Ba2SbVO6 (Pm)
functional: PBE
mean distance from Ba to its 7 nearest neighbours: 2.788 Å